Formula, Case, Theory, Remark, Result
gaseous Hf(NEt2)4, name: tetrakis(diethylamido)hafnium, r2SCAN-D4//ωB97X-D3(BJ), not checked against measurements, vertical ionization energy 6.41 eV; adiabatic ionisation potential (AIP) 6.41 eV
gaseous Ir(PMe3)⁺, "triplet, cation of: (trimethylphosphine)iridium", ωB97X-D3(BJ), -, r(Ir-P) 2.211 Å
"loss of one H atom from adsorbed HCOOH to the Mo(110) surface, leaving HCOO* and H*, at a fluorine precoverage of 7.1 atoms per nm²", simulation cell of 1.12 nm² in the surface plane, harmonic transition-state theory on rev-vdW-DF2, "this method missed its lab check on clean surfaces' barriers; the layer rearranges into a higher form than its reference, and a lower one may exist; further bonds break past the saddle", "log10 k_fwd (s⁻¹) at 200 °C 7.3; log10 k_fwd (s⁻¹) at 300 °C 8.4; log10 k_fwd (s⁻¹) at 400 °C 9.1; log10(k_rev/s⁻¹) at 300 °C, per site at unit coverages 0.5"
Si (silicon), "point defect Ga_{Si}, q = -1, n_def = 1 × 10²⁰ cm⁻³, no scattering by free carriers", r2SCAN + T-matrix and Boltzmann transport, this method missed its lab check on dopants that give free carriers, "average phonon-defect relaxation rate 1/τ at 1 THz, mass mismatch only 0.063 ns⁻¹; average phonon-defect relaxation rate 1/τ at 1.5 THz, mass mismatch only 0.37 ns⁻¹; average phonon-defect relaxation rate 1/τ at 2 THz, mass mismatch only 1.6 ns⁻¹; average phonon-defect relaxation rate 1/τ at 3 THz, mass mismatch only 28 ns⁻¹; average phonon-defect relaxation rate 1/τ at 4 THz, mass mismatch only 76 ns⁻¹; average phonon-defect relaxation rate 1/τ at 6 THz, mass mismatch only 37 ns⁻¹"
product complex of the gas-phase silylation Ti(N(CH3)2)4 + SiH4 → Ti(N(CH3)2)3(SiH3) + HN(CH3)2, 2S+1 = 1, ωB97M-V//ωB97X-D3(BJ), not checked against measurements, enthalpy relative to the separated reactants at 298 K 40.3 kJ mol⁻¹
gas-phase EI fragmentation pathway Ru(CO)3(OH2) + e⁻ → [Ru(CO)2(OH2)]⁺ + CO + 2e⁻, -, PBE0-D3(BJ)//ωB97X-D3(BJ), not checked against measurements, 0 K thermochemical threshold energy 8.48 eV
polar Pca2₁ Hf0.5Zr0.5O2 containing Y on 6.25% of cation sites together with compensating O-site vacancies on 1.56% of O sites, "one Hf15Zr15Y2O63 quasi-random supercell as a single-domain (001) film, equibiaxial strain of -2%, Voigt axes set with 1 on the long axis and 3 on the polarization vector counted from the fluorite structure", r²SCAN, not checked against measurements, elastic stiffness constant C44 89 GPa; elastic stiffness constant C55 88 GPa; elastic stiffness constant C66 131 GPa
amorphous SiBCN with 8% H (modelled as Si28B24N54C8H10), "reaction B-N + H2 → B-H + H-N of one molecule with one B-N bond, at one 1.4 Å bond picked as typical, with the attacked B bonded to 2 N and 1 C, and the leaving N to 1 H, 1 B and 1 Si at angles of 120° and 123° to the bond", PBE0-D3(BJ) on r2SCAN+rVV10 geometries, not checked against measurements; the glass is a bond-switching model; this glass's gap and easiest reactions may be those of defects, ΔE(free molecule + empty glass → pre-reaction complex) -0.17 eV
clean alpha-Al2O3 (0001), "ordered monolayer of the sulfonic acid C8H18O3S (R-SO3H → RSO3* + H*, R = octyl, H* on a surface anion), areal density 2.56 nm⁻², 1-molecule supercell", optB88-vdW on rev-vdW-DF2 geometries, this kind of calculation missed its lab check; such changes were mostly too negative, coating-induced vacuum level shift without band bending -0.32 eV
"bare Si(100), with buckled dimers (p(2×2)) versus amorphous Al2O3 with 7.2 OH per nm²", "initial uptake of Si2H6 with no inhibitor, precursor at 10 Pa", transition-state theory on optB88-vdW//r2SCAN+rVV10 (no better than guessing on published processes), "r2SCAN+rVV10 missed its lab check on sticking probabilities; first steps on ideal surfaces, not a film's selectivity; one patch of a glass that a learned potential made; the limits are for a further step that takes 1 s or no time; the slab has a lower form; this approach missed its lab check on selectivity", lower bound on log10 of the ratio of the uptake rate on bare Si to that on Al2O3 at 500 °C 3.2; lower bound on log10 of the ratio of the uptake rate on bare Si to that on Al2O3 at 600 °C 2.8; upper bound on log10 of the ratio of the uptake rate on bare Si to that on Al2O3 at 500 °C 5.1; upper bound on log10 of the ratio of the uptake rate on bare Si to that on Al2O3 at 600 °C 4.5
reaction cyclo[CH(SiCl3)CHCHCHCH]* → (Cp)* + SiCl3* on Ni/Si-terminated NiSi(010) (axes b < a < c), -, optB88-vdW//rev-vdW-DF2, not checked against measurements, "surface reaction energy ΔE, each adsorbate in its own cell -0.37 eV"
alpha-quartz silica, "point defect O_{i}, net spin moment: 1 μB for charge -1, 0 μB for charge -2, metastable defect configuration for charge -1", HISS, such values missed their lab check, "energy released on relaxing charge state -1 from the equilibrium geometry of charge state -2 to its own 2.03 eV; Huang–Rhys factor on the q = -1 potential energy surface, starting from the q = -2 structure 60; effective mode energy in charge state -1, one-dimensional -1/-2 configuration coordinate 30 meV; energy released on relaxing charge state -2 from the equilibrium geometry of charge state -1 to its own 2.31 eV; Huang–Rhys factor on the q = -2 potential energy surface, starting from the q = -1 structure 65; effective mode energy in charge state -2, one-dimensional -1/-2 configuration coordinate 32 meV"
reaction Al(CH3)2* + CuI* → Al(CH3)2I* + Cu* on Cu(111), -, harmonic transition-state theory on rev-vdW-DF2, "this method missed its lab check on barriers; the saddle is only one stage's, and another may be higher; DFT didn't follow the whole path", "200 °C forward rate constant per site at unit coverages, log10(k/s⁻¹) 10.8; 300 °C forward rate constant per site at unit coverages, log10(k/s⁻¹) 10.9; 400 °C forward rate constant per site at unit coverages, log10(k/s⁻¹) 10.9; log10(k_rev/s⁻¹) at 300 °C, per site at unit coverages 11.3"
an isolated pair of neutral Zr and Ag atoms, "lowest electronic state found, relative to the separate atoms", scalar-relativistic Hartree-Fock, not checked against measurements, interatomic potential at 2.2 Å 1.746 eV; interatomic potential at 2.4 Å 0.500 eV
Rh(111) with adsorbed RhO(CH2CHCHCH2), -, rev-vdW-DF2, this method missed its lab check, "formation energy (reference phases: Rh(s), CH4(g), H2O(g), H2(g)) 4.25 eV"
amorphous indium-gallium oxide (3:1 In:Ga), "Ga atom (with a share of the trapped electrons; neighbours O at 1.82, 1.88 and 2.00 Å; H at 1.55 Å; nearest metal Ga at 2.76 Å; 1.55 Å from the defect) at an O vacancy holding one H (charge -1; as H on metal; the missing O was bonded to 1 In and 2 Ga; nearest metals Ga at 1.7 Å, Ga at 1.9 Å, In at 2.0 Å, In at 3.2 Å and Ga at 3.2 Å)", r²SCAN, "not checked against measurements; a learned potential made the glass; it may ionize in a larger cell; metals trap two of the electrons, and in HSE06 such forms are almost never as stable as charge +1; without the cell's charged background, about 0.2 eV higher per unit of positive charge; with the core hole its sign may differ", "initial-state Ga 1s core-level binding energy shift relative to the Ga average in the defect-free film 0.11 eV; initial-state contribution to the Ga 1s binding energy shift, referenced to the same atom with no defect present -0.21 eV"
hydrogenated amorphous silicon nitride (SiN:H) with 20% H (modelled as Si44N62H26), "one He atom, at one cell's lowest site, centred 2.11 Å from the nearest atom of the undisturbed glass, closest contact He to H 2.13 Å", r2SCAN on r2SCAN+rVV10 geometries, not checked against measurements; the glass is a bond-switching model, "E_sol (vs. free gas, < 0 if bound) 0.10 eV"
otherwise clean GaN(10-10) surface, "reaction CH3* + H* → CH4(g) (recombinative desorption) at two bonded surface atoms (Ga-CH3 and N-H), 1.32 nm² slab cell", rev-vdW-DF2//r2SCAN+rVV10, r2SCAN+rVV10 missed its lab check on barriers, forward activation energy 2.33 eV; backward barrier from the adsorbed products 1.03 eV
"tetragonal (P42/nmc) phase of Hf0.5Zr0.5O2 doped with Mn on 3.12% of cation sites, with 1.56% of the O sites vacant for charge compensation", "fully relaxed Zr16Hf15MnO63 supercell, one special quasi-random structure", PBEsol, the same calculation in r2SCAN+rVV10 missed its lab check, ΔE relative to the polar Pca2_1 phase 37.8 meV per formula unit
interstitial C at the (211) twin boundary in θ-CuAl2, 1 solute atom per 0.74 nm², PBEsol, not checked against measurements, "ΔW_sep per solute atom (Rice-Wang), as-cleaved solute site, negative for embrittlement -0.02 eV"
TiF4 adsorbed on Si-terminated C54 TiSi2(111) with 8.8 × 10¹⁴ atoms/cm² of predeposited Si, simulation cell of 1.36 nm² in the surface plane, r2SCAN+rVV10//rev-vdW-DF2, the same calculation in rev-vdW-DF2 missed its lab check on clean surfaces, Ead (negative = bound) -0.33 eV; coverage-induced change in adsorption energy from the clean surface (positive if weaker) -0.05 eV
Mn substituting for Rh at the Σ3 (112)[1-10] symmetric tilt grain boundary in CsCl-type RhAl, one solute atom per 0.87 nm², PBEsol, not checked against measurements, "change in Griffith work of interfacial separation per solute atom (Rice-Wang, negative if embrittling), solute at the energetically preferred site on either fracture surface -0.50 eV"
reaction Al(CH3)3* → Al(CH3)2* + CH3* on Al/Ni-terminated NiAl(110) precovered with 0.6 iPr-amd per nm², "1.64 nm² cell, iPr-amd: N,N'-diisopropylacetamidinate", harmonic transition-state theory on rev-vdW-DF2, "this method missed its lab check on clean surfaces' barriers; may be too fast, as any rise to the separated fragments isn't counted", "log10 k_fwd (s⁻¹) at 200 °C 11.5; log10 k_fwd (s⁻¹) at 300 °C 11.7; log10 k_fwd (s⁻¹) at 400 °C 11.9; log10 of the reactive uptake coefficient at 300 °C, excluding site blocking by the layer 0.0"
polar Pca2_1 Hf0.5Zr0.5O2(001) slab between the (110) faces of two molybdenum electrodes shorted together, "8 cation planes thick, ordered alloy, bcc Mo strained to fit the film, abrupt single-domain model, polarization counted from cubic fluorite, with Y in place of all the outermost cations and 1/2 O removed for each outermost cation at its top interface, polarized away from the top interface, at the interface that the polarization points toward", r2SCAN+rVV10, not checked against measurements; the film reconstructed here, interface distance d from the film's terminal cations to the electrode's first atomic layer 2.64 Å; rumpling of the electrode's first atomic plane 0.31 Å; total Bader charge in the interface-side half of the electrode slab 0.72 e/nm²; mean Bader charge on the outermost oxygen atoms of the film -1.26 e; signed distance from the film's outermost cation plane to its outermost oxygen atom (outward positive) 1.08 Å